Calculations on V4IBr7 (No. 156) with LDA (remark: not the ground state; doubtful: it includes the strain energy of another functional's geometry) yield a formation energy of -1.08 eV per atom.
With MS1, we obtain for AgTeF6 (No. 225) a formation energy of -1.71 eV per atom.
Calculations on CdZn5Te6 (No. 160) with r2SCAN+rVV10 yield a formation energy of -0.51 eV per atom.
With AM05, we obtain for Zr2SnC MAX phase (No. 194) (remark: doubtful: it includes the strain energy of another functional's geometry) a formation energy of -0.88 eV per atom.
With r2SCAN+D3(BJ)-ATM, we obtain for InGaAsP (No. 160) a formation energy of -0.22 eV per atom.
With HSE06, we obtain for Al5N2As3 (No. 8) (remark: doubtful: it includes the strain energy of another functional's geometry) a formation energy of -0.70 eV per atom.
With PBEsol, we obtain for TiSi5Mo2Ru4 (No. 139) a formation energy of -0.60 eV per atom.
With r2SCAN, we obtain for VFe4 (I4/mmm) (remark: doubtful) a formation energy of -0.08 eV per atom.